{"compound": "TiCrBr3Cl3", "system": "freestanding sheet", "method": "PET-OMat-S (machine-learned potential)", "remark": "doubtful: the cell and its end members may not have kept one structure", "ΔE_mix vs. isostructural 2D TiCrCl6 and 2D TiCrBr6 [meV/atom]": 1.694}